SrCaPtZn in F-43m / DFT-PBEsol / density of states within about 0.2 eV of the Fermi energy: 0.647 states/eV per atom / Fermi velocity averaged over the Fermi surface: 6.393 10⁵ m/s / modulus of rigidity (Hill average): 19.72 GPa / E_Hill: 52.34 GPa / elastic stiffness constant C11: 71.82 GPa / elastic stiffness constant C12: 39.73 GPa
antiperovskite InNSc3 / OFR2 / density of states within about 0.2 eV of the Fermi energy: 0.476 states/eV per atom
ordered Mg0.5Zn0.5S0.75Te0.25 in P3m1, at 4 GPa / hybrid DFT (HSE06) / volumetric change: -6.017 %
PRhRu in F-43m / HSE12 / calculated bandgap energy: 0.00 eV